When InBi (P4/nmm, #129) is calculated with WC, the DOS near EF (about ±0.2 eV) is 0.267 states/eV per atom and the average electron speed at the Fermi level is 6.655 10⁵ m/s. We ran HSE06 hybrid DFT on TiV2 (Cmmm, #65) and found that its DOS near EF (about ±0.2 eV) is 0.883 states/eV per atom. We ran DFT-LDA on Rh4SiP (R-3m, #166) and found that its DOS near EF (about ±0.2 eV) is 0.499 states/eV per atom. When LaCuSb (P-6m2, #187) (in the LaPtSb lattice) is calculated with LDA (VWN), the DOS near EF (about ±0.2 eV) is 0.883 states/eV per atom and the average electron speed at the Fermi level is 2.929 10⁵ m/s. When ordered SnS1.5Te0.5 (Pm, #6) is calculated with optB88-vdW, the DOS near EF (about ±0.2 eV) is 0.160 states/eV per atom. We ran vdW-DF on TaCoPtZn (I-4m2, #119) and found that its DOS near EF (about ±0.2 eV) is 0.589 states/eV per atom and its average electron speed at the Fermi level is 2.029 10⁵ m/s. When Ga4NP2Sb (P3m1) is calculated with TM, the DOS near EF (about ±0.2 eV) is 0.116 states/eV per atom. When V2Nb5 (R-3m, #166) is calculated with BEEF-vdW, the DOS near EF (about ±0.2 eV) is 1.567 states/eV per atom. When Sc4SbS4 (I4/m) (on the lattice of Sc4AsS4) is calculated with r2SCAN meta-GGA, the DOS near EF (about ±0.2 eV) is 0.262 states/eV per atom. We ran DFT-LDA on TiAuZnGa (Pmmm, #47) and found that its DOS near EF (about ±0.2 eV) is 0.574 states/eV per atom and its average electron speed at the Fermi level is 4.428 10⁵ m/s. When TaRhPt2 (P4/mmm) is calculated with GGA-PBEsol, the DOS near EF (about ±0.2 eV) is 0.273 states/eV per atom, the average electron speed at the Fermi level is 3.522 10⁵ m/s, the G_VRH is 143.1 GPa, the VRH-averaged elastic modulus E is 369.9 GPa, the c11 is 441.0 GPa and the c12 is 228.1 GPa. When ScSbSe (P4/nmm, #129) is calculated with HISS+SOC, the DOS near EF (about ±0.2 eV) is 0.329 states/eV per atom.